We ran rev-vdW-DF2 on the reaction SiH3Cl* → SiH3* + Cl* on Mo(111) (remark: this method missed its lab check; it probably has a faster way to split) and found that its ETS − EIS, with the adsorbed reactant as initial state is 0.05 eV and its transition-state energy referenced to the vapor-phase reactant is -1.88 eV. When CHNH(ads) → CNH(ads) + H(ads) on Al-terminated Al3Ti(110) is calculated with rev-vdW-DF2 (remark: this method missed its lab check), the ETS − EIS, with the adsorbed reactant as initial state is 0.99 eV. When the formation of Mo(NH)* and HBr* from Mo(HBr)(NH)* on the Mo/N-terminated (001) facet of β-phase Mo2N is calculated with optB88-vdW//rev-vdW-DF2 (remark: the same calculation in rev-vdW-DF2 missed its lab check), the ETS − EIS, with the adsorbed reactant as initial state is 0.28 eV. When the reaction SiCl3OC(CH3)(CHC(CH3)(O))* → SiCl2OC(CH3)(CHC(CH3)(O))* + Cl* on Co/Si-terminated CoSi(100) is calculated with RPBE//rev-vdW-DF2 (remark: a lower, chelated state may have been missed), the ETS − EIS, with the adsorbed reactant as initial state is 0.69 eV. When decomposition of surface-bound RuH2(PF3)2 to RuH(PF3)2* and H* on Ru/Si-terminated CsCl-type RuSi (110) is calculated with optB88-vdW//rev-vdW-DF2 (remark: the same calculation in rev-vdW-DF2 missed its lab check), the ETS − EIS, with the adsorbed reactant as initial state is 0.36 eV. When the reaction Rh(C2H4)2(acac)* → Rh(CH3C(O)CHC(CH2)O)(C2H4)2* + H* on Rh(111) (acac: acetylacetonate) is calculated with optB88-vdW//rev-vdW-DF2 (remark: the same calculation in rev-vdW-DF2 missed its lab check; it probably has a faster way to split), the ETS − EIS, with the adsorbed reactant as initial state is 0.54 eV and the transition-state energy referenced to the vapor-phase reactant is -1.94 eV. When the reaction Ru(C6H6)* → Ru(cyclo[CCHCHCHCHCH])* + H* on Ru(0001) is calculated with optB88-vdW//rev-vdW-DF2 (remark: the same calculation in rev-vdW-DF2 missed its lab check), the ETS − EIS, with the adsorbed reactant as initial state is 1.27 eV. We ran rev-vdW-DF2 on the reaction COOH* → CO* + OH* on Mo/Si-terminated tetragonal MoSi2(110) (remark: this method missed its lab check) and found that its ETS − EIS, with the adsorbed reactant as initial state is 0.60 eV. When COH* → CO* + H* on Co(0001) is calculated with rev-vdW-DF2 (remark: this method missed its lab check), the ETS − EIS, with the adsorbed reactant as initial state is 0.99 eV. When Si(CH3)(OH)(a) → SiCH3(a) + OH(a) on the tungsten (110) surface is calculated with rev-vdW-DF2 (remark: this method missed its lab check), the ETS − EIS, with the adsorbed reactant as initial state is 0.17 eV. We ran rev-vdW-DF2 on the surface reaction BOC(CH3)(CHC(CH3)(O))(ads) → acac(ads) + B(ads) on Ni(111) (acac: acetylacetonate) (remark: this method missed its lab check) and found that its ETS − EIS, with the adsorbed reactant as initial state is 1.78 eV. When the dissociation step *Ti(NH)I2 → *TiI2 + *NH on the (100) facet of TiN terminated by both N and Ti is calculated with RPBE//rev-vdW-DF2 (remark: the saddle has no imaginary mode on a rigid slab), the ETS − EIS, with the adsorbed reactant as initial state is 2.41 eV. When AlHI* → AlH* + I* on Al/Ir-terminated IrAl(110) is calculated with rev-vdW-DF2 (remark: this method missed its lab check; a bond is so stretched that an adsorbate may be little more than its pieces; the barrier may be far too high, as the path may not begin at the reactant's lowest pose; DFT didn't follow the whole path; the saddle is mainly another motion than the bond's breaking), the ETS − EIS, with the adsorbed reactant as initial state is 0.78 eV. We ran r2SCAN+rVV10//rev-vdW-DF2 on CH3N* → CH3* + N* on Si/Ti-terminated Ti5Si3(0001) (remark: the same calculation in rev-vdW-DF2 missed its lab check; run without spin, with rev-vdW-DF2's change with spin added; the program warned about an electronic state) and found that its ETS − EIS, with the adsorbed reactant as initial state is 1.49 eV. When Br atom transfer from adsorbed SiBr2I2 to the Si-terminated (112) surface of tetragonal WSi2, leaving SiBrI2* is calculated with rev-vdW-DF2 (remark: this method missed its lab check; an adsorbate has partly split; a pose with a barely broken bond is lower), the ETS − EIS, with the adsorbed reactant as initial state is 0.19 eV. We ran optB88-vdW//rev-vdW-DF2 on the reaction Ni(CH3NC(CH2)NCH3)(Me-amd)* → Ni(Me-amd)* + CH3NC(CH2)NCH3* on Si-terminated NiSi2(111) (Me-amd: N,N'-dimethylacetamidinate) (remark: the same calculation in rev-vdW-DF2 missed its lab check) and found that its ETS − EIS, with the adsorbed reactant as initial state is 0.20 eV.